Computed values

α-cristobalite SiO2(101) with 4.9 single silanols per nm², band of the rock of CH3 bonded to C (mixed with the C-C stretch of CH3 bonded to C; the 2nd highest in wavenumber of 3 such; 2 modes per cell) at the reacting site after the step O-HfCl3* + iPrOH → O-HfCl2(OiPr)* + HCl (earlier: HfCl4 binds at O-H and loses Cl as HCl), 1.6 nm² cell; r²SCAN+rVV10 (remark: the product may have lower forms); contrib. of named motion to band 69 %
adsorbate-free monoclinic HfO₂(1̄11) surface, ordered monolayer of the carboxylic acid C12H25NO2 (R-COOH → RCOO* + H*, R = 11-aminoundecyl, H* on a surface anion); BEEF-vdW on rev-vdW-DF2 geometries (remark: not checked against measurements; a small difference, which magnifies errors); grafting energy per additional molecule between grafting densities of 2.29 and 4.58 nm⁻² (negative = favourable) -1.8 eV